Computed values

With HISS, we obtain for a (010)-oriented surface of CuInS2 (copper indium sulfide) in Pna21, no. 33 (11.6 Å thick film) a calculated smallest direct gap of 2.268 eV. In experiments on bulk CuInS2 (I-42d), the band gap is 1.53 eV (bulk).
With HISS, we obtain for ZrFe4SiGe in Cmmm, no. 65 (remark: doubtful) an energy of mixing from ZrFe4Si2 and ZrFe4Ge2 in the P42/mnm structure of 2.151 meV/atom.
With GAM, we obtain for a (110)-oriented K2MnHgCl6 surface in P-1, no. 2 (10.8 Å thick film) (remark: not the ground state) a largest spin moment on one atom of 4.529 μB.
Calculations on Cu2HgGeTe2S2 in Fmm2, no. 42 with DFT-PBEsol yield a volume of 23.6 Å³/atom.
With DFT (r2SCAN), we obtain for a (100)-oriented CoNi3Al3 surface in Imm2, no. 44 (4.0 Å thick film) a mean distance to the nearest neighbour of 2.402 Å, a distance between the film's outermost nuclei of 2.853 Å and a shortest distance between two atoms of 2.155 Å.
Calculations on Zr4N3 in I4/mmm with PET-OMat-S (machine-learned potential) yield an elastic constant C44 of 99.25 GPa, a Poisson's ratio (Hill average) of 0.263, a longitudinal speed of sound in a polycrystal of 7.006 km/s, a transverse speed of sound in a polycrystal of 3.974 km/s and an elastic Debye temperature of 547.4 K.
Calculations on Zr2N in P-3m1, no. 164 with HSE12s yield a density of states within about 0.4 eV of the Fermi level of 0.628 states/eV per atom.
Calculations on a neutral Cu-on-Al antisite defect (8-fold site) in Co3CuAl4 in P4/mmm, no. 123 (32-atom cell, chemical potentials of the pure elements) with MS-B86bl (remark: doubtful: it includes the strain energy of another functional's geometry) yield a formation energy of 1.74 eV.
Calculations on a (010)-oriented YScMn2CSi2 surface in Cm, no. 8 (3.7 Å thick film) with PBEsol+DMFT yield a largest lasting moment of a d shell in the paramagnet of 3.020 μB and a largest instantaneous moment of a d shell of 3.292 μB.
Calculations on the (0001) surface of YBiO3 in R-3 (14.8 Å film) with DFT-PBEsol yield a surface energy of 1.13 J/m2.
With DFT (r2SCAN), we obtain for the (100) surface of Sc4RuCo in I422 (6.3 Å film) a mean distance to the nearest neighbour of 2.446 Å, a distance between the film's outermost nuclei of 5.097 Å and a shortest distance between two atoms of 2.371 Å.
Calculations on neutral interstitial Cu in CaInAlF6 in P312, no. 149 (27-atom cell, chemical potentials of the pure elements) with DFT-PBEsol yield a formation energy of 3.07 eV.
Calculations on a neutral Te vacancy (4-fold site) in Hf2Sn2S5Te3 in Cm, no. 8 (36-atom host supercell) with DFT (r2SCAN) yield a mean outward shift of the defect site's first shell of neighbours of 0.077 Å and a largest shift of a host atom of 0.316 Å.
With hybrid DFT (HSE06), we obtain for AlSn5Ge8Te14 in P1, no. 1 (closely spaced dopants) (remark: doubtful: it includes the strain energy of another functional's geometry) an interaction energy of the pair (negative for attraction) of -0.159 eV.
With hybrid DFT (HSE06), we obtain for Li2RuSnO6 in Pnn2, no. 34 (remark: doubtful: it includes the strain energy of another functional's geometry) a formation energy of -1.36 eV/atom.
With SG4, we obtain for Pd8Al2Sb in C2/m, no. 12 a calculated band gap of 0.00 eV.
With r²SCAN+D3(BJ), we obtain for a nanosheet of PdSnS4 in P2/m, no. 10 (N = 2 layers) an ionization potential of 6.54 eV.
Calculations on In3GaPAs3 in Cm, no. 8 with r²SCAN0 yield a calculated band gap of 1.24 eV.
Calculations on SrAl2S4 (strontium thioaluminate) in Cccm, no. 66 with PET-MAD-S 1.6 (machine-learned potential) yield a shear modulus (Hill average) of 24.98 GPa, a Young's modulus (Hill average) of 62.19 GPa, a Poisson's ratio (Hill average) of 0.245, a longitudinal speed of sound in a polycrystal of 5.229 km/s, a transverse speed of sound in a polycrystal of 3.040 km/s and an elastic Debye temperature of 349.7 K.
Calculations on a (010)-oriented SnSi3CGe3 surface in Amm2, no. 38 (16.5 Å thick film) with DFT (r2SCAN) yield a work function of 4.71 eV.
Calculations on La2YGa3N6 in C2 with DFT (r2SCAN) yield an electron effective mass of 0.75 m_e.
Calculations on a (100)-oriented HfZr2Ga2 surface in P4/mbm, no. 127 (10.8 Å thick film) with r²SCAN+SOC yield a work function of 3.75 eV.
With BEEF-vdW, we obtain for Sc2AlIn3Te8 in C2/m a density of states within about 0.4 eV of the Fermi level of 0.405 states/eV per atom.
Calculations on Ta on the Ti site in C40 titanium disilicide in P6222, no. 180 (11.1% Ta substitution) with BEEF-vdW yield a density of states within about 0.4 eV of the Fermi level of 0.391 states/eV per atom.
Calculations on a neutral Ti vacancy (site 1 of 2) in Hf3Ti4TaN8 in R-3m, no. 166 (32-atom cell, chemical potentials of the pure elements) with DFT (r2SCAN) yield a formation energy of 1.91 eV.
With DFT-PBEsol, we obtain for TaRuRhGe in I-4m2, no. 119 a density of states within about 0.2 eV of the Fermi level of 0.343 states/eV per atom, a mean Fermi velocity of 3.348 10⁵ m/s, a shear modulus (Hill average) of 54.64 GPa, a Young's modulus (Hill average) of 153.1 GPa, an elastic constant C11 of 291.5 GPa and an elastic constant C12 of 268.1 GPa.
With MS-PBEl, we obtain for Na on the Ba site in Ba2Nb5O9 in P4/mmm, no. 123 (substituted fraction x = 1/4) (remark: doubtful: it includes the strain energy of another functional's geometry) a substitution energy of 1.86 eV.
Calculations on a nanosheet of HfTiSSe3 in Pm, no. 6 (N = 2 layers) with HISS+SOC (remark: doubtful: this k-mesh is coarse for a metal) yield an ionization potential of 6.03 eV.
With r²SCAN+rVV10, we obtain for Sb on the Hg site in HHgOF in P212121, no. 19 (substituted fraction x = 1/8) a calculated widest gap near the Fermi level of 1.657 eV and a calculated gap between filled and empty levels of 0.000 eV.
Calculations on CaPtAl4 in Cmcm with r²SCAN+SOC yield a volume of 18.7 Å³/atom.
Calculations on CaYCu2Ge2 in P-3m1, no. 164 with DFT-PBEsol yield a bulk modulus of 73 GPa.
With r²SCAN+rVV10, we obtain for Zn on the In site in Pd2InO4 in C2/c, no. 15 (substituted fraction x = 1/4) (remark: doubtful: it includes the strain energy of another functional's geometry) a substitution energy of 2.36 eV.